DFT results

Within DFT (PBE), Sn2Ge3Pb3 [Pm] is found to have an average distance from the Pb site to its 4 nearest neighbors of 2.831 angstrom.